DFT results

SevenNet-l3i5 (machine-learned potential) predicts that orthorhombic HfV2C2 in Immm (remark: without LO-TO splitting) has a highest zone-center phonon frequency of 664 cm-1.
SevenNet-l3i5 (machine-learned potential) gives trigonal CsLiGeF6 in P312 (-1.5% biaxial strain in the (0001) plane) (remark: without LO-TO splitting) a highest zone-center phonon frequency of 573 cm-1.
HSE06 hybrid DFT gives hexagonal TiPdSn in P63/mmc a computed band gap of 0.0 eV.
r2SCAN+D3(BJ) predicts that tetragonal ordered HgBr0.5I0.5 in P42cm has a volume of 33 Å³/atom.
SG4 gives tetragonal WAg2Cu in P4/mmm a formation energy of 0.4 eV/atom.
MACE-MPA-0 (machine-learned potential) predicts that HfRuCoGa in F-43m has a shear modulus (Hill average) of 82.90 GPa, a Young's modulus (Hill average) of 217.4 GPa, an elastic constant C11 of 282.0 GPa, an elastic constant C12 of 146.6 GPa, an elastic constant C44 of 94.91 GPa and a Poisson's ratio (Hill average) of 0.311.
HSE06 hybrid DFT predicts that hexagonal Hf4AsC2S in P-6m2 has a formation energy of -1.3 eV/atom.
DFT-LDA predicts that WZrTe4 in R3m has a density of states within about 0.2 eV of the Fermi level of 0.314 states/eV per atom.
GGA-PBEsol predicts that C2GeSi9 in P3m1 has a bulk modulus of 103 GPa.
GGA-PBEsol gives tetragonal Ti2CO in I41/amd a volume of 10 Å³/atom.
r2SCAN meta-GGA gives tetragonal CsAgMgTe2 in I-4m2 (+3% uniaxial strain along [100]) an energy relative to the unstrained cell of 4.024 meV/atom and a uniaxial stress, positive in tension of 1.256 GPa.
r2SCAN meta-GGA gives TaNO in I41md (-0.75% biaxial strain in the (001) plane) a lattice constant a of 3.878 Å, a lattice constant c of 10.39 Å, a density of 8.967 g/cm³, a mean distance to the nearest neighbour of 1.951 Å, a shortest distance from N to its first shell of neighbours of 1.949 Å and a longest distance from N to its first shell of neighbours of 2.045 Å.
Stillinger-Weber (force field) gives monoclinic ordered HgS0.75Te0.25 in Cm a lowest optical phonon at the zone centre (negative if imaginary) of 46.13 cm⁻¹.
GGA-PBEsol predicts that tetragonal ordered Si3Mo0.5W0.5Co2 in I4/mmm has a density of states within about 0.4 eV of the Fermi level of 0.727 states/eV per atom.
r2SCAN meta-GGA predicts that tetragonal SrGe2 in I41/amd has a resistivity times mean free path, ρλ (along c) of 36.59 10⁻¹⁶ Ω m².
GGA-PBEsol gives triclinic LiFeCl6 in P-1 a volume of 20 Å³/atom.